Calculations on Al1 Bi1 O2 Te1 (I4mm) with SevenNet-l3i5 (machine-learned potential) yield a min. optical phonon freq. at Γ (imag. as negative) of 81.80 1/cm.
Calculations on TiSiC2 (P63mc) (-3% biaxial strain in the (0001) plane, other dimensions held) with GGA-PBEsol yield a min. optical phonon freq. at Γ (imag. as negative) of 81.43 1/cm.
With MACE-MPA-0 (machine-learned potential), we obtain for Cr1 K2 O4 (Cmcm) (fixed Ag₂CrO₄ cell) a min. optical phonon freq. at Γ (imag. as negative) of -139.1 1/cm.
With PET-OMAD-S (machine-learned potential), we obtain for Zn3S2Te (I-4m2) a min. optical phonon freq. at Γ (imag. as negative) of 57.87 1/cm.
Calculations on I-AuBr with PBE+D3(BJ) yield a min. optical phonon freq. at Γ (imag. as negative) of 13.79 1/cm and a one-third of the trace of the high-frequency dielectric tensor of 5.659.
With PET-MAD-S 1.6 (machine-learned potential), we obtain for Pt3 Si4 Ti1 (Pm) a min. optical phonon freq. at Γ (imag. as negative) of 54.51 1/cm.
Calculations on Al4P2AsSb (R3m) with r2SCAN+SOC yield a min. optical phonon freq. at Γ (imag. as negative) of 54.55 1/cm.
Calculations on Ag2S (Fm-3m) with PET-OMat-S (machine-learned potential) yield a min. optical phonon freq. at Γ (imag. as negative) of -86.63 1/cm.